Simulation summary

Formula; Symmetry; Theory; Theoretical E_gap [eV]
IrZn3; I4/mmm; HSE06 hybrid DFT; 0.0
Al2Se3TeTl2; P3m1; LDA+SOC; 0.0